- adsorbed CH$_3$OH on Ru(0001) bearing 0.6 preadsorbed 4-isopropyltoluene (p-cymene) molecules per nm², 1.59 nm² cell, cymene: p-cymene: rev-vdW-DF2 closest O(ads)–Ru(surf) contact 2.28 Å, C–H bond length in the adsorbate 1.10 Å, C–O bond length in the adsorbate 1.45 Å, O–H bond length in the adsorbate 0.98 Å